Simulation summary

crystal & space group & case & theory & result \\
\hline
Bi$_{2}$AsS & R-3m & (11-20) slab, 4.0 Å thick film & r2SCAN+SOC & E$_{vac}$ − E$_{F}$ 4.2 eV \\
TaO & Pm-3m & (110) slab, 12.8 Å thick film & r2SCAN meta-GGA & density of states within about 0.2 eV of the Fermi energy 0.440 states/eV per atom \\
MnTaTi$_{2}$ & P4/mmm & (110) slab, 16.8 Å thick film & MACE-MPA-0 (machine-learned potential) & specific surface energy 2.0 J m-2 \\
WTaC & P-3m1 & - & r2SCAN meta-GGA & a-axis length 3.083 Å; lattice parameter c 19.13 Å \\
Ni$_{2}$Co$_{3}$Fe$_{2}$ & R3m & - & DFT (PBEsol) & lowest q = 0 optical phonon frequency ν$_{opt}$ (minus sign if imaginary) 56.01 cm^-1 \\
Mn$_{2}$Ge & I4/mmm & (001) slab, 12.3 Å thick film & MACE-MPA-0 (machine-learned potential) & specific surface energy 0.9 J m-2 \\
Al$_{2}$Ca$_{3}$O$_{6}$ & I4/mmm & - & r2SCAN meta-GGA & computed largest gap near E$_{F}$ 3.215 eV; computed energy gap between occupied and unoccupied states 3.215 eV \\
Al$_{3}$Ru$_{2}$ & I4/mmm & Co replacing Ru (Co$_\text{Ru}$), site fraction 1/10 & r2SCAN+rVV10 & substitution energy E$_{sub}$ 0.7 eV \\
Hf6NO & R-3 & (10-10) surface, 8.0 Å film & r2SCAN meta-GGA & density of states within about 0.2 eV of the Fermi energy 0.638 states/eV per atom \\
CoRu$_{3}$Sc$_{4}$ & I4/mmm & (100) slab, 8.9 Å thick film & DFT (PBEsol) & density of states within about 0.2 eV of the Fermi energy 1.033 states/eV per atom \\
In2Ga2Se3S & Fmm2 & - & DFT (PBEsol) & computed bandgap 0.0 eV \\
L12-ordered Pt$_{3}$Co & - & - & PBEsol+DMFT & largest screened d-shell local moment in the paramagnetic phase 1.673 μB; largest instantaneous d-shell magnetic moment 1.951 μB \\